Simulation summary

One He atom in hydrogenated amorphous silicon carbon nitride (SiCN:H) with 39 at.% H (model composition Si₃₆N₂₂C₂₈H₅₄) (deepest energy well in a single cell, centered 2.82 Å from the closest atom of the undisturbed matrix, with a closest contact of 2.82 Å between He and H) was studied in r2SCAN on r2SCAN+rVV10 geometries (remark: not checked against measurements; the glass is a bond-switching model), where its incorporation energy E_inc (free-gas reference, negative means bound) equals 0.00 eV. One NH3 molecule in densified SiO₂ glass (deepest energy well in a single cell, centered 2.37 Å from the closest atom of the undisturbed matrix, with a closest contact of 2.05 Å between N and Si) was studied in rev-vdW-DF2 on r2SCAN+rVV10 geometries (remark: not checked against measurements; the glass is a bond-switching model), where its incorporation energy E_inc (free-gas reference, negative means bound) equals -0.50 eV. Within PBEsol on rescaled RPBE geometries, an interstitial N atom in cubic Fe (space group No. 229) (FM state, most stable position, N 6-fold coordinated to Fe, N chemical potential from N₂(g)) (remark: the same calculation in RPBE missed its lab check on heats of solution) is found to have a heat of solution without zero-point correction of -0.02 eV and an energy of solution E_sol corrected for zero-point vibrations using RPBE frequencies of 0.00 eV. Within r²SCAN, Al-site Co in tetragonal Al3 Ti1 (space group No. 139) (most favorable crystallographically distinct site) (remark: not checked against measurements) is found to have a solution energy of Co relative to bulk Co and bulk Al of 0.97 eV. Sc-site La in cubic Al3 Sc1 (space group No. 221) was studied in PBEsol on r2SCAN geometries (remark: not checked against measurements), where its solution energy of La relative to bulk La and bulk Sc equals 1.17 eV. Within RPBE on rescaled r2SCAN geometries, interstitial F in TiAl (space group P4/mmm) (most stable site, F next to 1 Al and 4 Ti, F taken from HF with release of H2) (remark: not checked against measurements; run without spin, though r2SCAN would give the crystal moments) is found to have a heat of solution without zero-point correction of 1.25 eV and a ΔE_sol (with r2SCAN ZPE correction) of 1.21 eV. Within r2SCAN+rVV10 on rescaled r2SCAN geometries, H bound to the C vacancy in cubic C1 Hf1 (space group No. 225) (H coordinated by 6 Hf, vacancy formation energy included, H referenced to H₂ gas and removed C to elemental C) (remark: not checked against measurements) is found to have a heat of solution without zero-point correction of 0.56 eV and a ΔE_sol (with r2SCAN ZPE correction) of 0.56 eV. C at a vacancy trap site in cubic Rh (space group No. 225) (vacancy creation plus C insertion beside 5 Rh, CH₄ dissociating to supply C and give off H₂) was studied in r2SCAN+rVV10 on rescaled r2SCAN geometries (remark: not checked against measurements), where its heat of solution without zero-point correction equals 3.70 eV and its ΔE_sol (with r2SCAN ZPE correction) equals 3.13 eV. an added gallium atom in amorphous SiO₂ of normal density made by bond switching (q = +2, EF = Eg/2 above the VBM, average of the lowest-energy sites of all cells) was studied in PBEsol on r2SCAN geometries (remark: not checked against measurements; the glass is a bond-switching model), where its solution energy referenced to bulk Ga equals 3.99 eV and its E_sol vs. isolated Ga atom equals 0.92 eV. One He atom in amorphous SiBCN with 8% H (modelled as Si28B24N54C8H10) (at one cell's lowest site, centred 3 Å from the nearest atom of the undisturbed glass, closest contact He to H 3.01 Å) was studied in r2SCAN on r2SCAN+rVV10 geometries (remark: not checked against measurements; the glass is a bond-switching model), where its incorporation energy E_inc (free-gas reference, negative means bound) equals 0.00 eV. One CO2 molecule in amorphous SiO₂ with one OH group per six Si atoms (Si₃₆O₇₅H₆ model) (deepest energy well in a single cell, centered 2.92 Å from the closest atom of the undisturbed matrix, with a closest contact of 2.23 Å between O and H) was studied in rev-vdW-DF2 on r2SCAN+rVV10 geometries (remark: not checked against measurements; the glass is a bond-switching model), where its incorporation energy E_inc (free-gas reference, negative means bound) equals -0.51 eV. Ti on W's site in W2C (space group P-31m) was studied in optB86b-vdW on r2SCAN geometries (remark: not checked against measurements), where its solution energy of Ti relative to bulk Ti and bulk W equals -1.87 eV.